First-principles data

Task: estimate the rev-vdW-DF2 result for adsorbed CHC(C)OH on Ir(100).
Answer: shortest C–Ir bond length between adsorbate and surface 1.93 angstrom, adsorbate C–C bond length 1.43 angstrom, C–H bond distance in the adsorbate 1.10 angstrom, C–O bond distance in the adsorbate 1.33 angstrom and O–H bond distance in the adsorbate 0.98 angstrom